Computed values

formula, space group, functional, net magnetization [μ_B/atom]
In2Mg3Se6, "C2/m, No. 12", r²SCAN, 0.00
AgZn2InS4, I-4, r²SCAN, 0.00